Simulation summary

According to LDA, Cd4ScAlO7 (P6_3/mmc, No. 194) (remark: doubtful: the gap is so narrow that the bands may be inverted) has an orientationally averaged effective hole mass (harmonic average) of 4.395 mₑ.
According to PBEsol, CrFe5Ga2 (I4/mmm) has a single-crystal elastic constant C13 of 190.1 GPa, a single-crystal elastic constant C33 of 289.7 GPa, a single-crystal elastic constant C44 of 136.7 GPa, a maximum local spin moment of 2.314 Bohr magnetons, a Poisson's ratio ν_H in the Hill approximation of 0.315 and a polycrystalline longitudinal elastic wave velocity v_l of 6.290 km/s.
At the HSEsol level, Pd3Ni3GeSi5 (P4mm) shows a density of states within about 0.4 eV of the Fermi energy of 0.219 states/eV per atom.
At the rev-vdW-DF2 level, Ge2S2SeTe (Cm, No. 8) (under 1 GPa) shows a density of states within about 0.2 eV of the Fermi energy of 0.325 states/eV per atom.
According to PET-OMat-S (machine-learned potential), Ru3RhAl4 (Cmmm, No. 65) has an atomic volume of 13.5 Å3/atom.
At the r²SCAN level, BaLa2O4 (Cmcm, No. 63) (+1.5% strain applied along the [100] axis) shows a lattice parameter a of 3.683 Å, a lattice parameter b of 11.98 Å, a unit-cell edge length c of 11.74 Å, a ρ_calc of 6.147 g cm⁻³, a mean NN distance of 2.445 Å and a minimum first-shell coordination distance d_min of La of 2.358 Å.
At the HISS level, Al2TaC2 (Immm) (remark: without LO-TO splitting) shows a highest Γ-point phonon frequency of 743 cm⁻¹.
At the HSE06 level, Ti3MoRu3Co (P4mm, No. 99) (+2% equibiaxial strain in (100)) (remark: doubtful) shows an atomic volume of 14.5 Å3/atom.
According to PBEsol, CaSc2O4 (Pnma, No. 62) has a calculated direct gap E_g,dir of 3.443 eV.
At the HSE06 level, SrNb2Se6 (P-31m, No. 162) shows a formation energy from the elements of -1.03 eV atom⁻¹.
According to SevenNet-0 (machine-learned potential), SbInF6 (R-3, No. 148) (-2.25% equibiaxial strain in (0001)) (remark: doubtful: it relaxed to a cell whose proportions differ from the given one's by over 8%) has an atomic volume of 18.2 Å3/atom.
At the DD-PBE0+SOC level, C2H6IN (Pbca, No. 61) shows a calculated direct gap E_g,dir of 4.946 eV.
According to r²SCAN+D3(BJ), ferroelectric thiourea (CH4N2S) has an atomic volume of 10.6 Å3/atom.
According to LDA, GeIF3 (Cmc2_1, No. 36) (under 3 GPa) has a CBM effective mass of 0.40 mₑ.
According to PBEsol, fluorite-type NpH2 (+2.4% biaxial strain parallel to (001), zero out-of-plane strain) (remark: not the ground state) has a magnetic moment of 1.31 Bohr magnetons per atom.
According to rVV10, ReMo3S7Se (P3m1, No. 156) has a single-crystal elastic constant C13 of 15.57 GPa, a single-crystal elastic constant C33 of 57.99 GPa, a single-crystal elastic constant C44 of 14.76 GPa, a maximum local spin moment of 0.422 Bohr magnetons and a Poisson's ratio ν_H in the Hill approximation of 0.260.
At the PBEsol level, Nb2CoIrNi8 (P-4m2, No. 115) shows a lattice parameter a of 4.629 Å, a unit-cell edge length c of 6.548 Å, a ρ_calc of 10.73 g cm⁻³, a mean NN distance of 2.432 Å, a minimum first-shell coordination distance d_min of Nb of 2.704 Å and a first-shell Nb bond distance (max.) of 2.842 Å.
At the PET-OMAD-S (machine-learned potential) level, Ga4Al2N5Sb (Cm) (remark: doubtful: it relaxed to a cell whose proportions differ from the given one's by over 8%; without LO-TO splitting) shows a highest Γ-point phonon frequency of 716 cm⁻¹.
According to PBEsol, Nb2MoIr3Co6 (Pmmm) (+2.4% biaxial strain in the (001) plane, other dimensions held) has a mean NN distance of 2.603 Å, a minimum first-shell coordination distance d_min of Nb of 2.559 Å and a first-shell Nb bond distance (max.) of 2.729 Å.
At the HSE06@PBE level, HfSi3O8 (C2/m, No. 12) shows a calculated direct gap E_g,dir of 5.521 eV.
At the HSEsol level, BaAlBr6 (Fm-3m, No. 225) (fixed CaAlBr6 cell) shows a calculated band gap of 0.00 eV.
According to v2-sregTM, CsEuTe2 (P6_3/mmc, No. 194) (+1.2% strain applied along the [0001] axis) has a magnetic moment of 1.51 Bohr magnetons per atom.
According to PET-OMat-S (machine-learned potential), BeAg2GeS4 (I-4, No. 82) has a bulk modulus B_0 of 65 GPa.
At the MACE-MPA-0 (machine-learned potential) level, LiLa2AgO2S2 (P-4m2, No. 115) shows an atomic volume of 18.3 Å3/atom.